formula, system, functional, remark, ¹⁷O C_Q [MHz], electric field gradient asymmetry parameter
"a-InGaZnO4 (low density, 5.24 g/cc)", "O atom (bonded to 2 In and 1 Zn; 3.21 Å from the defect) at interstitial H (charge +1; as a hydroxyl; nearest metals Zn at 2.7 Å, Zn at 2.7 Å, Zn at 2.7 Å, Zn at 3.5 Å and In at 3.8 Å)", r2SCAN, "such values missed their lab check; a learned potential made the glass; the sign means little, as η is near 1", -4.60, 0.97